compound; system; theory; remark; passivation reaction energy (negative if exothermic) exchanging atoms with Ge and α-Ga (Fermi level at mid-gap of In0.5Ga0.5As) [eV]
Ga dangling bond (backed by two As and one O) with Ge in place of the Ga near the interface of Al2O3 on cation-terminated In0.5Ga0.5As(001); site in In₀.₅Ga₀.₅As, distance to interface 2 = 0.3 Å, lower (001) face terminated by cations, next to Al₂O₃; HISS; "one site in one model; a hybrid's energy for a metal is a doubtful reference; not checked against measurements"; 1.12